orthorhombic Pt₂B (Pnnm), at 16 GPa by DFT (r2SCAN) → b lattice parameter 5.522 angstrom, c-axis lattice parameter 3.221 angstrom, ρ_calc 17.90 g cm⁻³, average nearest-neighbor distance 2.125 angstrom, shortest Pt–neighbor distance in the first coordination shell 2.125 angstrom, largest Pt–ligand distance in the first coordination shell 2.128 angstrom
orthorhombic Cu₄Cd₂SiGeS₈ (Amm2), on the lattice of Cu4Zn2SiGeS8 by hybrid DFT (HSE06) → computed min. direct gap 2.260 eV
hexagonal BiTiO₃ (P6₃/mmc), on the lattice of GdTiO3 by DFT (LDA) → density of states within about 0.2 eV of the Fermi energy 0.518 states/eV per atom
monoclinic Ag₂Cd₂InGa (Pm), +3.6% biaxial strain in the (001) plane, other dimensions held by r2SCAN+D3(BJ)-ATM → density of states within about 0.2 eV of the Fermi energy 0.310 states/eV per atom, strain energy 19.43 meV per atom, average in-plane stress (σ_xx + σ_yy)/2 (tensile > 0) 3.961 GPa
CuInBr4 (C2/m) by rev-vdW-DF2 → computed bandgap 0.3 eV
trigonal GeSnS₂Te₂ (P3̄m1) by r2SCAN+D3(BJ) → average volume per atom 26 Å³/atom
monoclinic Cd₃Zn₄Te₇ (Cm) by DFT-PBEsol → lowest ω_opt(Γ) (< 0 if imaginary) 32.65 cm^-1
tetragonal MgIr₂Ga₂ (P4/mbm), at 3 GPa by OFR2 → density of states within about 0.2 eV of the Fermi energy 0.242 states/eV per atom